Computed values

Within mBEEF, ordered Sn₀.₅Ge₀.₅O₂ (space group Cmmm, orthorhombic) is found to have a volume of 10.7 Å³ per atom.
Within optB88-vdW, Pt₃Ta (space group Pm3̄m, cubic) ((110) biaxial strain, ε = -1%) is found to have a density of states within about 0.2 eV of the Fermi level of 1.279 states/eV per atom and a mean Fermi velocity of 2.505 10⁵ m/s.